First-principles data

SrGa6 in P4/nbm, (101) surface, 7.2 Å film; r²SCAN (remark: doubtful: the cells may differ in a second way, such as a distortion that only some of them made, so their differences needn't come from the stated change); work function 3.76 eV
Ta<sub>2</sub>W<sub>2</sub>MoS<sub>10</sub>, neutral S vacancy defect (next to 1 Ta and 2 W) in a sheet, 30-atom cell; PBEsol (remark: doubtful: the result may have an error that comes from the set-up or the analysis); work function 5.71 eV
Fe2NiP in I-4, (110) surface, 12.5 Å film; PBEsol; work function 4.79 eV
HfAs in Cmcm, (001) surface, 10.9 Å film; optB86b-vdW; work function 3.44 eV
RhGaSe<sub>3</sub>, Sn-for-Ga substitution in a sheet, 1 in 4; r²SCAN; work function 5.14 eV
Sc<sub>8</sub>InS<sub>4</sub> in I4/m, (101) surface, 3.4 Å film; MVS; work function 3.02 eV
Sc<sub>2</sub>AlN<sub>3</sub>, (100)-cut slab, about 11 Å thick ({211} on the underlying cubic axes), with In for the outermost Sc; LDA; work function 5.32 eV
RuB, (10-10)-cut slab, about 12 Å thick; r²SCAN; work function 5.11 eV